First-principles data

Ir4SiGe in Pmn21 by v2-sregTM -> theoretical bandgap energy 0.00 eV